ZnSiSb2 [I-42d]; r²SCANh, of the electrons alone, at long wavelengths; birefringence Δn 0.031; n 3.598
PbPoO3 [No. 9]; r²SCAN+rVV10; formation enthalpy -1.18 eV per atom
SOF2 [P21/c]; r²SCAN, with a whole hole; σ_abs at the first S K-edge XAS peak (FCH) 0.735 Mb; energy of the first absorption maximum at the sulfur K edge in the full-core-hole (FCH) approximation 2477.1 eV; position of the first maximum in the first derivative of the full-core-hole S K-edge XAS spectrum 2476.5 eV; S K-edge XAS energy at maximum intensity, E_max (FCH) 2477.1 eV
indium oxide (InO) [No. 58]; r²SCAN; bulk modulus B_0 19 GPa
Be2SeS [P-4m2]; r²SCAN+rVV10; density 3.42 g/cm³; E_compound − E_competing phases 15 meV/atom; cohesive energy E_c 4.46 eV per atom
magnesium vanadium oxide (Mg2VO3) [No. 70], temperature: 300, grain: 20, mass of: V, mass: 24.3; Boltzmann equation in r²SCAN+U, with V's mass set to 24.3; mean phonon Γ/ω at 300 K (r2SCAN+U BTE, atomic mass of one species altered) 0.54 %; 4ph share of the total scattering rate of heat-carrying phonons at 300 K (r2SCAN+U phonon BTE, mass substitution on one element) 6.8 %; κ-weighted median phonon MFP at 300 K with mass substitution on one element (Boltzmann transport, r2SCAN with Hubbard U) 49.3 nm
intermetallic TiAgIn [No. 216], (311) slab; r²SCAN (remark: may be polar); E_surf 1.04 J m⁻²
monoclinic MoRb2O4; r²SCAN; formation enthalpy -2.27 eV per atom; vs observed: formation enthalpy -1493.7 kJ/mol
intermetallic Sr2PtAu [No. 225], (110) slab; r²SCAN+rVV10; E_surf 0.80 J m⁻²
strontium titanium antimonide (Sr8TiSb) [No. 129], wavelength: 555, thickness: 10; r²SCAN; a* value -5; b* (yellowness/blueness) 18; CIE 1976 a,b chroma 19; solar absorptance of a flat surface 41 %; luminous transmittance in daylight (10 nm film) 60 %; width of the energy window where the principal components of Re ε differ in sign 0.00 eV
ZnSi5As2 [No. 115], temperature: 300; Boltzmann equation in r²SCAN; r2SCAN direction-averaged lattice thermal conductivity κ_L at 300 K 25.4 W/m-K; lattice contribution to the thermal conductivity along the least conducting axis at 300 K, calculated by solving the BTE with the r²SCAN functional 14.64 W/m-K; anisotropy factor κ_lat(max)/κ_lat(min) at T = 300 K from the BTE with the r2SCAN meta-GGA 2.10; average relative linewidth ⟨Γ/ω⟩ at 300 K from the r2SCAN phonon Boltzmann equation 0.44 %; coherence fraction κ_C/(κ_P + κ_C) at 300 K from r2SCAN BTE calculations 0.35 %
CsAgCdTeSe [Pnma], (210) surface; r²SCAN+rVV10; E_surf 0.42 J m⁻²
niobium nitride (Nb2N3) [No. 62]; r²SCAN; elastic shear modulus 150 GPa; elastic modulus 390 GPa
TaOBr3 [No. 11]; DD-RSH-CAM with spin-orbit coupling; computed bandgap 4.94 eV
nickel beryllium silicide (Ni3Be2Si4) [No. 44]; linear response in r²SCAN; electron-phonon interaction constant λ 0.68
iridium indium germanide (Ir3In3Ge4) [No. 229], (111) slab; r²SCAN; electron work function 4.31 eV
Mg3As2Te2Se4 [No. 166]; r²SCAN+rVV10; magnetic moment 0.00 Bohr magnetons per atom
LuZrBi2 [R-3m]; r²SCAN (remark: the magnetic order is undecided); maximum atomic magnetic moment μ_max 0.21 μB; volume magnetization μ_0M 0.03 T; magnitude of the spin polarisation of the Fermi-level density of states 23 %; min(E_non-FM) − E_FM 2 meV per magnetic atom
intermetallic NbZn2Ga [No. 123], (110) slab; r²SCAN; E_surf 1.91 J m⁻²
thallium gallium iodide (TlGa2I3) [No. 11], (102) slab; r²SCAN+rVV10; E_surf 0.28 J m⁻²
MnGe2O6 [No. 136]; r²SCAN+U; magnetic moment 0.33 Bohr magnetons per atom
K2Co2(SO4)3 [P21]; r²SCAN+U (remark: the magnetic order is undecided); magnetic moment 0.00 Bohr magnetons per atom
CrMg2Na4SiO8 [No. 1]; r²SCAN+U; computed bandgap 2.37 eV
Sr6YFeB6O18 [No. 148]; r²SCAN+U; average volume per atom 12.3 Å3/atom
pyrochlore Sn2Gd2O7, temperature: 300; r²SCAN (remark: without scattering by spins); lattice contribution to the thermal conductivity at 300 K, maximized over direction (Boltzmann equation, r2SCAN functional) 4.44 W/m-K; lattice contribution to the thermal conductivity at 300 K (directional average, single isotope per element, r2SCAN + BTE) 4.46 W/m-K; a-axis lattice thermal conductivity at 300 K (r2SCAN, phonon BTE) 4.44 W/m-K; r2SCAN lattice thermal conductivity κ_L in the b direction at 300 K from the phonon Boltzmann equation 4.44 W/m-K; lattice thermal conductivity along [001] at 300 K obtained by solving the BTE with r2SCAN force constants 4.44 W/m-K
SnZn2As2I2 [No. 115]; r²SCAN+rVV10; computed bandgap 1.23 eV
Mg2HfRh2Ag [P4/mmm]; r²SCAN; bulk resistivity at room temperature 11.3 μΩ·cm
Ga2CdGeN4 [No. 31]; r²SCAN+rVV10; average volume per atom 12.1 Å3/atom
mercury tin arsenide (HgSnAs2) [No. 122], (100) slab; r²SCAN; E_surf 0.46 J m⁻²
potassium sodium lithium phosphide (K4NaLiP18) [No. 1]; r²SCAN; elastic shear modulus 7 GPa; elastic modulus 18 GPa
FeOsO4 [I41md]; r²SCAN+U with independent particles and r²SCAN+U's gap; spread of the absorption onset energy E_onset between polarisations 0.17 eV; high-frequency dielectric constant ε_∞ in the independent-particle approximation 12.28; abs. coeff. (589 nm) 31.54 per μm; theoretical maximum solar cell efficiency for a film 50 nm thick 0.2 %
molybdenum ruthenium germanide (MoRuGe) [No. 216], (111) slab; r²SCAN; E_surf 2.21 J m⁻²